Calculated properties

Task: estimate the MACE-MPA-0 (machine-learned potential) result for SiCN2 (Pmn21) (+1% biaxial strain in the (001) plane).
Answer: energy relative to the unstrained cell 2.349 meV/atom and mean in-plane stress, positive in tension 3.933 GPa

Task: estimate the PET-MAD-S 1.6 (machine-learned potential) result for Ti3Pt4 (I4/mmm, No. 139) (uniaxial [100] strain of +0.8%).
Answer: energy relative to the unstrained cell 0.072 meV/atom and uniaxial stress, positive in tension 0.212 GPa

Task: estimate the GGA-PBEsol result for alpha-NaFeO2-type SrHfN2 (R-3m, No. 166) (-2% (0001) biaxial strain).
Answer: energy relative to the unstrained cell 14.52 meV/atom and mean in-plane stress, positive in tension -8.346 GPa

Task: estimate the PET-OMat-S (machine-learned potential) result for low-pressure magnesium boronitride (-0.5% (11-20) biaxial strain).
Answer: energy relative to the unstrained cell 0.337 meV/atom and mean in-plane stress, positive in tension -0.846 GPa

Task: estimate the GGA-PBEsol result for MgCdZnO3 (P3m1, No. 156) (uniaxial [1-100] strain of +1.5%, laterally clamped).
Answer: energy relative to the unstrained cell 1.159 meV/atom and uniaxial stress, positive in tension 2.419 GPa

Q: What does GGA-PBEsol give for Sc3GaAlN5 (R3m, No. 160) (uniaxial [0001] strain of +3%, laterally clamped)?
A: The energy relative to the unstrained cell is 10.91 meV/atom and the uniaxial stress, positive in tension is 8.913 GPa.

Q: What does r2SCAN+D4 give for InAl3AsSb3 (Cm, No. 8) (+3% (001) biaxial strain)?
A: The energy relative to the unstrained cell is 15.67 meV/atom and the mean in-plane stress, positive in tension is 2.840 GPa.

Task: estimate the SevenNet-l3i5+D3(BJ) (machine-learned potential) result for 3R-indium(II) selenide (uniaxial [11-20] strain of -0.8%).
Answer: energy relative to the unstrained cell 0.272 meV/atom and uniaxial stress, positive in tension -0.367 GPa

Task: estimate the GGA-PBEsol result for B2NP (R3m, No. 160) (+4.5% (10-10) biaxial strain).
Answer: energy relative to the unstrained cell 56.37 meV/atom and mean in-plane stress, positive in tension 21.39 GPa

Q: What does r²SCAN give for Mg2Zn3Se4Te (R3m, No. 160) (uniaxial [1-100] strain of -3.6%, laterally clamped)?
A: The energy relative to the unstrained cell is 9.377 meV/atom and the uniaxial stress, positive in tension is -3.351 GPa.

Q: What does PBEsol+D3 give for aluminium monotelluride (R-3m, No. 166) (-1.5% (0001) biaxial strain)?
A: The energy relative to the unstrained cell is 3.834 meV/atom and the mean in-plane stress, positive in tension is -1.300 GPa.

Task: estimate the r²SCAN result for SnGeSeTe (R3m) (-3% biaxial strain in the (0001) plane).
Answer: energy relative to the unstrained cell 12.06 meV/atom and mean in-plane stress, positive in tension -2.166 GPa

Task: estimate the MS1 result for La2Br4ICl (Amm2, No. 38) (shear strain of +2.4% between the [010] and [100] directions).
Answer: energy relative to the unstrained cell 0.960 meV/atom and shear stress 0.355 GPa

Task: estimate the r²SCAN result for Al2PAs (R3m, No. 160) (+2.25% biaxial strain parallel to (0001), zero out-of-plane strain).
Answer: energy relative to the unstrained cell 13.52 meV/atom and mean in-plane stress, positive in tension 4.256 GPa

Q: What does LDA give for elemental silicon-III (-1% (111) biaxial strain)?
A: The energy relative to the unstrained cell is 2.309 meV/atom and the mean in-plane stress, positive in tension is -2.052 GPa.

Task: estimate the PBEsol+D3 result for antifluorite dilithium oxide (uniaxial [110] strain of +0.8%).
Answer: energy relative to the unstrained cell 0.250 meV/atom and uniaxial stress, positive in tension 1.275 GPa

Q: What does PET-OMAD-S+D3(BJ) (machine-learned potential) give for Ba4SSe3 (Cmmm, No. 65) (+1.2% (100) biaxial strain)?
A: The energy relative to the unstrained cell is 2.244 meV/atom and the mean in-plane stress, positive in tension is 0.893 GPa.

Q: What does PET-MAD-S 1.6 (machine-learned potential) give for rhombohedral germanium(II) telluride (+1% biaxial strain parallel to (0001), zero out-of-plane strain)?
A: The energy relative to the unstrained cell is 1.744 meV/atom and the mean in-plane stress, positive in tension is 0.960 GPa.

Task: estimate the r²SCAN result for ZrTi2Pt3Si3 (P3m1) (+2% biaxial strain in the (0001) plane).
Answer: energy relative to the unstrained cell 13.48 meV/atom and mean in-plane stress, positive in tension 6.008 GPa

Task: estimate the vdW-DF3-opt1 result for NaCaLaF6 (P3, No. 143) (-1% (0001) biaxial strain).
Answer: energy relative to the unstrained cell 1.110 meV/atom and mean in-plane stress, positive in tension -1.319 GPa

Q: What does AM05 give for CoPdCu2N (P4/mmm, No. 123) (-4.5% (001) biaxial strain) (remark: doubtful)?
A: The energy relative to the unstrained cell is 52.81 meV/atom.

Q: What does r²SCAN give for InAl4P3As2 (Imm2, No. 44) (-3.6% (001) biaxial strain)?
A: The energy relative to the unstrained cell is 23.72 meV/atom and the mean in-plane stress, positive in tension is -4.898 GPa.

Q: What does SevenNet-l3i5 (machine-learned potential) give for Nb2TiSiC4 (P3m1, No. 156) (uniaxial [11-20] strain of +0.8%)?
A: The energy relative to the unstrained cell is 0.337 meV/atom and the uniaxial stress, positive in tension is 1.018 GPa.

Q: What does rev-vdW-DF2 give for antiperovskite Ca3SnO (Pm-3m) (-1.5% uniaxial strain along [111])?
A: The energy relative to the unstrained cell is 1.934 meV/atom and the uniaxial stress, positive in tension is -1.860 GPa.